r2SCAN+rVV10 on rescaled r2SCAN geometries predicts that one P atom captured by the Co monovacancy in CoAl (cobalt aluminide) [Pm-3m] (remark: not checked against measurements; run without spin, though r2SCAN would give the crystal moments; the small cell strains the interstitial, raising its energy) has a base-10 logarithm of the number of vacancies per host atom needed to bind half of the phosphorus atoms at 100 °C of -64.5, a base-10 logarithm of the number of vacancies per host atom needed to bind half of the phosphorus atoms at 400 °C of -35.6 and a base-10 logarithm of the number of vacancies per host atom needed to bind half of the phosphorus atoms at 800 °C of -22.2.
RPBE on rescaled r2SCAN geometries predicts that one P atom captured by the Al monovacancy in TiAl3 (titanium trialuminide) [I4/mmm] (energetically most favorable Al site) (remark: not checked against measurements) has a base-10 logarithm of the number of vacancies per host atom needed to bind half of the phosphorus atoms at 100 °C of -57.2, a base-10 logarithm of the number of vacancies per host atom needed to bind half of the phosphorus atoms at 400 °C of -32.0 and a base-10 logarithm of the number of vacancies per host atom needed to bind half of the phosphorus atoms at 800 °C of -20.3.